Computed values

With r2SCAN meta-GGA, we obtain for Ru2UGd (P4/mmm) a calculated band gap with spin-orbit coupling of 0.00 eV.

With r2SCAN meta-GGA, we obtain for Ir6Zr3Si5 (Pmmn) a calculated band gap with spin-orbit coupling of 0.00 eV.

Calculations on UPaNa2Se4 (P2/m) with r2SCAN+rVV10 yield a calculated band gap with spin-orbit coupling of 0.00 eV.

Calculations on InAuP2 (C2/m) with HSE06 hybrid DFT yield a calculated band gap with spin-orbit coupling of 0.00 eV.

Calculations on AgAu5Sn (C2/c) with r2SCAN meta-GGA yield a calculated band gap with spin-orbit coupling of 0.00 eV.

Calculations on MnAsTe (P21/c) with r2SCAN meta-GGA yield a calculated band gap with spin-orbit coupling of 0.00 eV.

Calculations on Sn2InAuBa (Imm2) with r2SCAN meta-GGA yield a calculated band gap with spin-orbit coupling of 0.00 eV.

Calculations on GaCu2Te3 (Cc) with HSE06 hybrid DFT yield a calculated band gap with spin-orbit coupling of 0.00 eV.